bare Co(0001), ordered monolayer of the phosphonic acid C2H7O3P (R-PO(OH)2 → RPO3H* + ½ H2, R = ethyl), 4.76 molecules per nm², 1 per cell; optB88-vdW on rev-vdW-DF2 geometries (remark: not checked against measurements; noisy by about 0.05 eV); work function of the uncoated surface 5.24 eV
clean Mo(110), ordered monolayer of the phosphonic acid C6H7O3P (R-PO(OH)2 → RPO3H* + ½ H2, R = phenyl), molecules packed at 3.58 per nm², 1 to a cell; optB88-vdW on rev-vdW-DF2 geometries (remark: not checked against measurements; noisy by about 0.05 eV); work function of the uncoated surface 4.84 eV